Calculated properties

MACE-MPA-0 (machine-learned potential) gives AlGa4N3P2(11-20) surface [No. 160] (film thickness 5.1 Å) a surface energy of 0.77 J/m2.
PBEsol gives B19 IrW(1 0 0) surface (film thickness 6.7 Å) a surface energy of 3.10 J/m2.
LDA (VWN) gives TiSi(0 1 0) surface [No. 65] (film thickness 4.1 Å) (remark: doubtful: it includes the strain energy of another functional's geometry) a surface energy of 1.39 J/m2.
PBE gives HfSiC2(11-20) surface [No. 160] (film thickness 6.6 Å) (remark: doubtful: it includes the strain energy of another functional's geometry) a surface energy of 1.45 J/m2.
PBE gives Nb2CN(11-20) surface [No. 166] (film thickness 6.3 Å) a surface energy of 2.60 J/m2.
PBE predicts that the (010) surface of Ba2LaTaO6 [C2/m] (12.1 Å film) has a surface energy of 1.08 J/m2.
r2SCAN predicts that the (100) surface of Mg3Zn2O5 [C2/m] (4.3 Å film) has a surface energy of 2.83 J/m2.
PET-OMat-S (machine-learned potential) gives the (001) surface of RbSO2F [P21/m] (6.8 Å film) a surface energy of 0.06 J/m2.